The P_N–Fᵢ pair in alpha-gallium nitride (net spin moment: 0 μB for charge +1, 1 μB for charge 0) was studied in HSE06 (remark: one charge is never the lowest (negative U); such values missed their lab check), where its Franck–Condon relaxation energy in charge state +1 after a vertical transition from charge state 0 equals 1.62 eV.
The Hf_Si–Mg_Si pair in beta-silicon nitride (net spin moment: 1 μB for charge +1, 0 μB for charge 0, metastable defect configuration for charge 0) was studied in DD-r²SCAN (remark: from an extrapolated curve; such values missed their lab check), where its Franck–Condon relaxation energy in charge state +1 after a vertical transition from charge state 0 equals 0.80 eV and its Huang–Rhys factor on the q = +1 potential energy surface, starting from the q = 0 structure equals 12.
Within HISS, Cr_B in c-boron nitride (net spin moment: 2 μB for charge +1, 3 μB for charge 0) (remark: such values missed their lab check) is found to have a Franck–Condon relaxation energy in charge state +1 after a vertical transition from charge state 0 of 0.70 eV, a Huang–Rhys factor on the q = +1 potential energy surface, starting from the q = 0 structure of 9.2, an accepting-mode phonon energy ħΩ for charge state +1, along the +1/0 configuration coordinate of 67 meV, a Franck–Condon relaxation energy in charge state 0 after a vertical transition from charge state +1 of 0.72 eV, a Huang–Rhys factor on the q = 0 potential energy surface, starting from the q = +1 structure of 9.2 and an accepting-mode phonon energy ħΩ for charge state 0, along the +1/0 configuration coordinate of 69 meV.
Within HISS, the Au_Si–Mnᵢ pair in diamond cubic silicon (Fd-3m, No. 227) (net spin moment: 4 μB for charge 0, 5 μB for charge -1) (remark: such values missed their lab check) is found to have a Franck–Condon relaxation energy in charge state 0 after a vertical transition from charge state -1 of 0.11 eV, a Huang–Rhys factor on the q = 0 potential energy surface, starting from the q = -1 structure of 5.3, an accepting-mode phonon energy ħΩ for charge state 0, along the 0/-1 configuration coordinate of 20 meV, a Franck–Condon relaxation energy in charge state -1 after a vertical transition from charge state 0 of 0.10 eV, a Huang–Rhys factor on the q = -1 potential energy surface, starting from the q = 0 structure of 5.0 and an accepting-mode phonon energy ħΩ for charge state -1, along the 0/-1 configuration coordinate of 20 meV.
Within HISS, Fe_Ti in rutile titanium dioxide (net spin moment: 4 μB for charge 0, 5 μB for charge -1) (remark: a lower electronic state was found; depends on the cell's size; such values missed their lab check) is found to have a Franck–Condon relaxation energy in charge state 0 after a vertical transition from charge state -1 of 1.13 eV, a Huang–Rhys factor on the q = 0 potential energy surface, starting from the q = -1 structure of 25, an accepting-mode phonon energy ħΩ for charge state 0, along the 0/-1 configuration coordinate of 39 meV, a Franck–Condon relaxation energy in charge state -1 after a vertical transition from charge state 0 of 1.44 eV, a Huang–Rhys factor on the q = -1 potential energy surface, starting from the q = 0 structure of 31 and an accepting-mode phonon energy ħΩ for charge state -1, along the 0/-1 configuration coordinate of 41 meV.
Si_O in corundum (alumina) was studied in DD-RSH-CAM, where its structural relaxation energy after a defect of charge +3 captures a hole equals 1.96 eV, its mean phonon energy of the q → q + 1 hole-capture transition with q = +3 equals 74 meV, its lower bound on the Huang–Rhys factor S for hole capture in charge state +3 equals 26.5, its classical barrier height Eb for nonradiative h⁺ capture at q = +3 equals 1.64 eV and its emission peak energy for radiative hole capture in charge state +3 equals 3.58 eV.
Hf on Al's site next to a vacancy of N in wurtzite AlN (P63mc) (net spin 1 μB at charge -1 and 0 μB at charge -2) was studied in DD-r²SCAN (remark: such values missed their lab check), where its Franck–Condon relaxation energy in charge state -1 after a vertical transition from charge state -2 equals 0.68 eV, its Huang–Rhys factor on the q = -1 potential energy surface, starting from the q = -2 structure equals 11, its accepting-mode phonon energy ħΩ for charge state -1, along the -1/-2 configuration coordinate equals 51 meV, its Franck–Condon relaxation energy in charge state -2 after a vertical transition from charge state -1 equals 0.66 eV, its Huang–Rhys factor on the q = -2 potential energy surface, starting from the q = -1 structure equals 11 and its accepting-mode phonon energy ħΩ for charge state -2, along the -1/-2 configuration coordinate equals 51 meV.
As_Zr in baddeleyite (zirconia) (net spin moment: 1 μB for charge -2, 0 μB for charge -3) was studied in HSE06 (remark: one charge is never the lowest (negative U); the same atoms are lower as another defect; such values missed their lab check), where its Franck–Condon relaxation energy in charge state -2 after a vertical transition from charge state -3 equals 1.16 eV, its Huang–Rhys factor on the q = -2 potential energy surface, starting from the q = -3 structure equals 36, its accepting-mode phonon energy ħΩ for charge state -2, along the -2/-3 configuration coordinate equals 27 meV, its Franck–Condon relaxation energy in charge state -3 after a vertical transition from charge state -2 equals 1.06 eV, its Huang–Rhys factor on the q = -3 potential energy surface, starting from the q = -2 structure equals 29 and its accepting-mode phonon energy ħΩ for charge state -3, along the -2/-3 configuration coordinate equals 30 meV.